ωB97M(2)//PBE0-D3(BJ) gives the gas-phase reaction Bi(OtBu)3 → Bi(OtBu)2 + OtBu (remark: not checked against measurements) a reaction enthalpy for bond cleavage at 298 K of 283.8 kJ mol⁻¹.
r2SCAN-D4//PBE0-D3(BJ) predicts that the gas-phase reaction Sn(OMe)4 → Sn(OMe)3 + OMe (remark: not checked against measurements) has a reaction enthalpy for bond cleavage at 298 K of 265.0 kJ mol⁻¹.
PBE0-D3(BJ) gives the gas-phase reaction SnCl4(AsH3) → SnCl4 + AsH3 (remark: not checked against measurements; a ligand is only loosely held) a reaction enthalpy for bond cleavage at 298 K of 9.0 kJ mol⁻¹ and a ΔS(298 K, 1 bar) for the reaction of 106 J/(mol K).
ωB97M-V//PBE0-D3(BJ) predicts that the gas-phase reaction AgCl(PEt3) → AgCl + PEt3 (remark: not checked against measurements) has a reaction enthalpy for bond cleavage at 298 K of 179.3 kJ mol⁻¹, a ΔG (298 K, 1 bar) of 133 kJ mol⁻¹, a ΔG (500 K, 1 bar) of 99 kJ mol⁻¹ and a ΔG (700 K, 1 bar) of 65 kJ mol⁻¹.
CCSD(T)//PBE0-D3(BJ) gives the gas-phase reaction SiH3Br → SiH3 + Br a reaction enthalpy for bond cleavage at 298 K of 381.0 kJ mol⁻¹.
ωB97M-V//PBE0-D3(BJ) gives the gas-phase reaction Ti(OSiMe3)4 → Ti(OSiMe3)3 + OSiMe3 (remark: not checked against measurements) a reaction enthalpy for bond cleavage at 298 K of 475.8 kJ mol⁻¹, a ΔG (298 K, 1 bar) of 403 kJ mol⁻¹, a ΔG (500 K, 1 bar) of 352 kJ mol⁻¹ and a ΔG (700 K, 1 bar) of 300 kJ mol⁻¹.
CCSD(T)//PBE0-D3(BJ) predicts that the gas-phase reaction GeI → Ge + I (remark: spin-orbit coupling is treated only roughly) has a reaction enthalpy for bond cleavage at 298 K of 265.2 kJ mol⁻¹.
ωB97M(2)//PBE0-D3(BJ) gives the gas-phase reaction MoCl(NH2)4 → MoCl(NH2)3 + NH2 (remark: not checked against measurements; a ground state's spin is unsure) a reaction enthalpy for bond cleavage at 298 K of 272.4 kJ mol⁻¹.
r2SCAN-D4//PBE0-D3(BJ) predicts that the gas-phase reaction GaMe2(dmae) → GaMe2 + dmae (dmae: 2-dimethylaminoethoxo) (remark: not checked against measurements) has a reaction enthalpy for bond cleavage at 298 K of 418.4 kJ mol⁻¹.
ωB97M(2)//PBE0-D3(BJ) gives the gas-phase reaction Ir(acac)3 → Ir(acac)2 + acac (acac: acetylacetonato) (remark: not checked against measurements) a reaction enthalpy for bond cleavage at 298 K of 330.1 kJ mol⁻¹.
r2SCAN-D4//PBE0-D3(BJ) predicts that the gas-phase reaction InF(OH)2 → InF(OH) + OH (remark: not checked against measurements) has a reaction enthalpy for bond cleavage at 298 K of 324.6 kJ mol⁻¹.
r2SCAN-D4//PBE0-D3(BJ) predicts that the gas-phase reaction ZnMe(acac) → ZnMe + acac (acac: acetylacetonato) (remark: not checked against measurements) has a reaction enthalpy for bond cleavage at 298 K of 400.1 kJ mol⁻¹.
ωB97M-V//PBE0-D3(BJ) predicts that the gas-phase reaction InCl2(dmp) → InCl2 + dmp (dmp: 3-dimethylaminopropyl) (remark: not checked against measurements) has a reaction enthalpy for bond cleavage at 298 K of 350.0 kJ mol⁻¹, a ΔG (298 K, 1 bar) of 286 kJ mol⁻¹, a ΔG (500 K, 1 bar) of 241 kJ mol⁻¹ and a ΔG (700 K, 1 bar) of 197 kJ mol⁻¹.
CCSD(T)//PBE0-D3(BJ) gives the gas-phase reaction SnH3(OH) → SnH3 + OH (remark: not checked against measurements) a reaction enthalpy for bond cleavage at 298 K of 378.8 kJ mol⁻¹.
r2SCAN-D4//PBE0-D3(BJ) predicts that the gas-phase reaction Hf(NEt2)(OMe)3 → Hf(OMe)3 + NEt2 (remark: not checked against measurements) has a reaction enthalpy for bond cleavage at 298 K of 344.1 kJ mol⁻¹.
CCSD(T)//PBE0-D3(BJ) gives the gas-phase reaction GaMe3(NMe3) → GaMe3 + NMe3 a reaction enthalpy for bond cleavage at 298 K of 93.6 kJ mol⁻¹.
CCSD(T)//PBE0-D3(BJ) gives the gas-phase reaction Mo(C4H6)(CO)4 → Mo(CO)4 + butadiene (C4H6: butadiene) (remark: not checked against measurements) a reaction enthalpy for bond cleavage at 298 K of 217.3 kJ mol⁻¹.
CCSD(T)//PBE0-D3(BJ) gives the gas-phase reaction As(vinyl)Cl2 → AsCl2 + vinyl (remark: not checked against measurements) a reaction enthalpy for bond cleavage at 298 K of 294.3 kJ mol⁻¹.
r2SCAN-D4//PBE0-D3(BJ) predicts that the gas-phase reaction BCl(NMe2)2 → B(NMe2)2 + Cl (remark: not checked against measurements) has a reaction enthalpy for bond cleavage at 298 K of 493.4 kJ mol⁻¹.
r2SCAN-D4//PBE0-D3(BJ) predicts that the gas-phase reaction InH3(NCMe) → InH3 + MeCN (NCMe: acetonitrile) (remark: this method missed its lab check) has a reaction enthalpy for bond cleavage at 298 K of 54.4 kJ mol⁻¹.
ωB97M(2)//PBE0-D3(BJ) gives the gas-phase reaction GaH2Et → GaH2 + Et (remark: not checked against measurements) a reaction enthalpy for bond cleavage at 298 K of 301.4 kJ mol⁻¹.
CCSD(T)//PBE0-D3(BJ) gives the gas-phase reaction In(NMe2)(OH)2 → In(OH)2 + NMe2 (remark: not checked against measurements) a reaction enthalpy for bond cleavage at 298 K of 231.4 kJ mol⁻¹.
r2SCAN-D4//PBE0-D3(BJ) predicts that the gas-phase reaction Cr(CO)3 → Cr(CO)2 + CO (remark: this method missed its lab check; a ground state's spin is unsure) has a reaction enthalpy for bond cleavage at 298 K of 137.6 kJ mol⁻¹.
PBE0-D3(BJ) gives the gas-phase reaction MgMeCl → MgCl + Me (remark: not checked against measurements) a reaction enthalpy for bond cleavage at 298 K of 254.8 kJ mol⁻¹ and a ΔS(298 K, 1 bar) for the reaction of 140 J/(mol K).